Simulation summary

Calculations on Cu2Mg5Ca (Immm, No. 71) with HSE06 yield an average DOS within approximately ±0.4 eV of the Fermi level of 0.407 states/eV per atom. With r²SCAN, we obtain for a Bi_Sc center (14-fold site) in Sc3GeN (Cmcm, No. 63) (1 in every 18 substituted) a length of lattice vector a of 3.335 angstrom, a b of 11.56 angstrom, a c-axis lattice parameter of 8.806 angstrom, a mean dopant–neighbour distance over the 2 closest atoms of 2.439 angstrom and a relative change in volume per atom of 1.469 %. With vdW-DF-cx, we obtain for a (100) thin film of NiBaO2 (~14 Å thick, outermost O replaced by S) (remark: doubtful: so small a gap may close between the k-points) a theoretical band gap Eg of 0.1 eV. Calculations on Cl substituting for O (site 2 of 2) in a sheet of CoSb2O3Br2 (1 in 12) with BEEF-vdW (remark: not the ground state; doubtful) yield a work function of 4.5 eV. With PBEsol, we obtain for a (100)-oriented surface of Cu2GeSe2Te (Imm2, No. 44) (film thickness 8.1 Å) (remark: doubtful: the gap is so narrow that the bands may be crossed or inverted) a theoretical smallest direct gap of 0.030 eV. With PET-OMAD-S (machine-learned potential), we obtain for a (110)-oriented surface of Au4HfSc (P4/mmm, No. 123) (film thickness 7.5 Å) a γ_surf of 1.2 J/m². Calculations on a (110)-oriented surface of CoFe4Zr5 (P4/mmm, No. 123) (film thickness 8.8 Å) with HSE06 (remark: doubtful) yield a work function of 4.1 eV. Calculations on a neutral V_Sb center in Cu2AgSbTe4 (I-42m, No. 121) (40-atom cell, chemical potentials of the pure elements) with MS0 (remark: doubtful: it includes the strain energy of another functional's geometry) yield a defect formation energy of 2.0 eV. With r²SCAN, we obtain for a neutral V_Tl center in Tl2AgPdCl6 (Fm-3m, No. 225) (40-atom simulation cell) an average DOS within approximately ±0.4 eV of the Fermi level of 0.242 states/eV per atom. With PBEsol, we obtain for the (11-20) surface of Mn3Fe3Co (R3m) (6.1 Å film) (remark: not the ground state; doubtful) an average DOS within approximately ±0.2 eV of the Fermi level of 1.237 states/eV per atom, a spin polarization near the Fermi level of -4.10 % and a largest single-site spin moment (m_max) of 3.009 Bohr magnetons. Calculations on a (110)-oriented surface of Ga4Ag5 (I4/mmm, No. 139) (film thickness 14.0 Å) with r²SCAN (remark: doubtful: the cells may differ in a second way, such as a distortion that only some of them made, so their differences needn't come from the stated change) yield a work function of 4.4 eV. With HSE06, we obtain for a Hf_Mo center in Al5Mo (P6322, No. 182) (1 in every 8 substituted) an average DOS within approximately ±0.4 eV of the Fermi level of 0.161 states/eV per atom. Calculations on Na substituting for Li in ferroelectric LiTaO3 (R3c) (1 in 8) with r2SCAN+D3(BJ) yield a substitutional energy of 0.7 eV. With LDA, we obtain for a neutral Y_i center in Y8SiSe3S4 (R-3m, No. 166) (32-atom cell, chemical potentials of the pure elements) (remark: doubtful: it includes the strain energy of another functional's geometry) a defect formation energy of 4.1 eV. With HLE17, we obtain for Ba3CaFe2O9 (P-3m1) a largest single-site spin moment (m_max) of 2.668 Bohr magnetons. With PET-OMAD-S (machine-learned potential), we obtain for Zn3HgSe4 (P3m1, No. 156) a Voigt–Reuss–Hill shear modulus of 22.66 GPa, a Hill-averaged Young's modulus of 60.05 GPa, a C11 of 85.43 GPa, a C12 of 43.73 GPa, a C13 of 36.25 GPa and a C33 of 113.9 GPa. With HSE06, we obtain for a (11-20)-oriented surface of La3P2 (R-3m, No. 166) (film thickness 4.1 Å) a theoretical band gap Eg of 0.0 eV. Calculations on a (100)-oriented surface of GaBaSbF (P4/nmm, No. 129) (film thickness 7.2 Å) with TM yield a theoretical band gap Eg of 0.0 eV. With HSE06, we obtain for a (11-20)-oriented surface of PdPt2LaSi2 (P-3m1, No. 164) (film thickness 10.5 Å) (remark: doubtful: it includes the strain energy of another functional's geometry) a γ_surf of 1.5 J/m². With PET-MAD-S 1.6 (machine-learned potential), we obtain for Zr4ScN4 (I4/m, No. 87) a bulk modulus K of 191 GPa. With HISS, we obtain for a (010)-oriented surface of Al5Ru6Ti (Cmmm, No. 65) (film thickness 19.0 Å) an average DOS within approximately ±0.2 eV of the Fermi level of 0.426 states/eV per atom. Calculations on a neutral S_Te center (site 1 of 6) in Zn2Cd5STe6 (P1, No. 1) (28-atom cell, chemical potentials of the pure elements) with SG4 (remark: doubtful: it includes the strain energy of another functional's geometry) yield a defect formation energy of -0.3 eV. With PBEsol, we obtain for AgScInAl (Pmmm) a cell volume per atom of 19 Å3/atom. Calculations on a (100)-oriented surface of TaHf2Mg3N6 (C2/m, No. 12) (film thickness 13.3 Å) with HSE06 yield a work function of 2.0 eV. Calculations on a neutral Si vacancy (next to 4 Si) in a sheet of Si2Te (24-atom cell) with r²SCAN (remark: doubtful) yield a work function of 4.6 eV. With HSE06, we obtain for Mn substituting for Fe (12-fold site) in Fe6Ga2N (P4/mmm) (1 in 24) a total spin magnetic moment of the cell of 64.21 Bohr magnetons and a largest single-site spin moment (m_max) of 3.719 Bohr magnetons. Calculations on a (001)-oriented surface of HfBaSe3 (Cmcm, No. 63) (film thickness 10.4 Å) with optB88-vdW yield a VBM depth below vacuum of 4.6 eV. Calculations on a (010)-oriented surface of Al2InAs3 (Cc, No. 9) (film thickness 12.3 Å) with r2SCAN+D4 yield an E_vac − E_CBM of 4.0 eV. With HSE06+D3(BJ), we obtain for a two-dimensional (2D) nanosheet of Pt2TiHfSe8 (C2, No. 5) (N = 2 layers) (remark: doubtful: the k-points may have missed a band edge, or a crossing of bands) a theoretical band gap Eg of 1.3 eV. With SCAN, we obtain for a (11-20)-oriented surface of HgCd2S3 (P3m1, No. 156) (film thickness 6.2 Å) (remark: doubtful: it includes the strain energy of another functional's geometry) a γ_surf of 0.4 J/m². Calculations on a neutral Cr_V center (next to 4 Cr, 1 Mn and 9 V) in MnCrV4 (P4/mmm, No. 123) (24-atom cell, chemical potentials of the pure elements) with MACE-MPA-0 (machine-learned potential) yield a defect formation energy of 0.1 eV. Calculations on K4CuAgSb2 (C2/m) with HSE06 yield an average bond length from Ag to its 2 closest atoms of 2.694 angstrom and an average bond length from Cu to its 2 closest atoms of 2.532 angstrom.